Simulation summary

B3LYP-D4/C-PCM with no outer waters predicts that [Ti(NH3)(H2O)5]³⁺ dissolved in water (octahedral coordination, spin doublet) has a bond length d(Ti–N_ammonia) of 2.156 Å, a distance from Ti to the nearest coordinated water oxygen of 2.043 Å and a longest Ti–O(H2O) bond of 2.090 Å.